First-principles data

HISS gives La3Pd3Ag3Al5Ga (space group Cm, monoclinic) (close dopant pair) a density of states within about 0.4 eV of the Fermi level of 0.507 states/eV per atom.
GGA-PBEsol predicts that the (110) face of FeCo4Al3 (space group P4/mmm, tetragonal) (film 8.0 angstroms in thickness) has a density of states within about 0.2 eV of the Fermi level of 0.702 states/eV per atom, a spin polarisation near the Fermi level of -17.20 % and a largest spin moment on one atom of 2.829 μB.
HSE06 hybrid DFT gives the (111) face of MgPt3 (space group Pm-3m, cubic) (film 4.5 angstroms in thickness) a computed band gap of 0.00 eV.
r²SCAN+D3(BJ) gives ordered InSe0.75S0.25 (space group Pm, monoclinic) a volume of 28.8 Å³ per atom.
r2SCAN meta-GGA gives Ca2Cu3O5 (space group Cmmm, orthorhombic) a lattice constant a of 3.860 Å, a lattice constant b of 19.12 Å, a lattice constant c of 3.198 Å, a density of 4.936 g/cm³, a mean distance to the nearest neighbour of 2.021 Å and a mean distance from Cu to its 4 nearest neighbours of 1.922 Å.
PET-OMat-S (machine-learned potential) gives Nb3WMo4 (space group P4/mmm, tetragonal) a shear modulus (Hill average) of 77.11 GPa, a Young's modulus (Hill average) of 207.8 GPa, an elastic constant C11 of 378.3 GPa, an elastic constant C12 of 153.7 GPa, an elastic constant C13 of 151.2 GPa and an elastic constant C33 of 373.8 GPa.
r2SCAN meta-GGA predicts that the (110) surface of LaSO (space group Cmce) (8.0 Å film) has a surface energy of 0.98 J/m².
r²SCAN+rVV10 predicts that a neutral P vacancy in TaPO5 (space group P4/nmm) (28-atom cell) (remark: doubtful: differences from other cells or methods may come from unequal k-meshes, smearings or other settings) has a largest spin moment on one atom of 1.079 μB.
BEEF-vdW gives a (311)-oriented film of NiSi2 (t ≈ 15 Å, outermost Si atoms replaced with Sn) a density of states within about 0.2 eV of the Fermi level of 0.202 states/eV per atom.
r2SCAN meta-GGA gives the (010) surface of Cd5S3Se2 (space group Cm) (8.4 Å film) an electron affinity of 4.19 eV.
HLE16 predicts that the point defect Cl_Se in ordered CdSe0.125Te0.875 (space group P3m1, trigonal) (1 out of 4) (remark: doubtful: the moment doesn't fit the electron count, so bands are partly filled on this k-mesh) has a computed widest gap near the Fermi level of 1.162 eV and a computed gap between filled and empty levels of 0.000 eV.
r²SCAN+SOC predicts that Ti2PdSi2 (space group P4/mbm, tetragonal) has a density of states within about 0.4 eV of the Fermi level of 0.531 states/eV per atom.